Within PBEsol on HSE06 geometries, Os substituting for Ga in GaN (gallium nitride) (q = 0, S = 1/2, approximate Cs symmetry) is found to have a net spin on all the Ga atoms of 0.15 electrons, a net spin on all the N atoms of 0.33 electrons and a net spin on all the Os atoms of 0.52 electrons.